Simulation summary

orthorhombic Sr$_{4}$PdZn$_{3}$ (Pmm2, no. 25), neutral V$_{\mathrm{Sr}}$ (next to 4 Pd, 6 Sr and 3 Zn), 32-site supercell, all Δμ = 0 relative to the elemental phases | MACE-MPA-0 (machine-learned potential) | E$_{f}$: 1.84 eV
tetragonal Ca$_{2}$PdIn (P4/mmm, no. 123), neutral V$_{\mathrm{Ca}}$, 32-site supercell, all Δμ = 0 relative to the elemental phases | r2SCAN+SOC (remark: doubtful) | E$_{f}$: 1.15 eV
Ca2Ni3P4 (P-4m2), neutral Ni vacancy (site 2 of 3), 36-atom cell, from the pure elements | LDA (remark: doubtful: it includes the strain energy of another functional's geometry) | E$_{f}$: 1.45 eV
monoclinic MgB$_{2}$F$_{8}$ (C2/m, no. 12), neutral V$_{\mathrm{B}}$, 33-site supercell, all Δμ = 0 relative to the elemental phases | rVV10 | E$_{f}$: 13.14 eV
tetragonal YGa$_{5}$Al (P4/mmm, no. 123), neutral Ga$_{\mathrm{i}}$, 28-site supercell, all Δμ = 0 relative to the elemental phases | r2SCAN | E$_{f}$: 0.07 eV
orthorhombic Ca$_{6}$Pt$_{5}$Au (Immm, no. 71), neutral V$_{\mathrm{Ca}}$ (next to 2 Au, 6 Ca and 6 Pt), 24-site supercell, all Δμ = 0 relative to the elemental phases | HSE06 (remark: doubtful: it includes the strain energy of another functional's geometry) | E$_{f}$: 2.33 eV
monoclinic MgBeCd$_{2}$Te$_{4}$ (Cm, no. 8), neutral V$_{\mathrm{Be}}$, 48-site supercell, all Δμ = 0 relative to the elemental phases | r2SCAN+D3(BJ)-ATM+SOC (remark: doubtful: it includes the strain energy of another functional's geometry) | E$_{f}$: 1.89 eV
monoclinic Sc$_{3}$Hf$_{2}$ZrN$_{6}$ (C2/m, no. 12), neutral V$_{\mathrm{N}}$ (site 2 of 2), 36-site supercell, all Δμ = 0 relative to the elemental phases | HSE06 (remark: doubtful: it includes the strain energy of another functional's geometry) | E$_{f}$: 3.87 eV
PdZn5 (P-62m), neutral Pd vacancy, 36-atom cell, Pd-rich | r2SCAN | E$_{f}$: 1.95 eV
monoclinic CoCu$_{5}$Al$_{4}$ (C2/m, no. 12), neutral Co$_{\mathrm{Cu}}$ (next to 5 Al, 2 Co and 4 Cu), 30-site supercell, all Δμ = 0 relative to the elemental phases | MACE-MPA-0 (machine-learned potential) | E$_{f}$: -0.20 eV
tetragonal La$_{2}$MnPt$_{9}$ (P4/mmm, no. 123), neutral V$_{\mathrm{Pt}}$ (site 3 of 4), 24-site supercell, all Δμ = 0 relative to the elemental phases | TM (remark: doubtful: it includes the strain energy of another functional's geometry) | E$_{f}$: 1.37 eV
monoclinic Ba$_{6}$PdAg$_{5}$ (C2/m, no. 12), neutral Pd$_{\mathrm{i}}$, 36-site supercell, all Δμ = 0 relative to the elemental phases | PET-MAD-S 1.6 (machine-learned potential) | E$_{f}$: -0.40 eV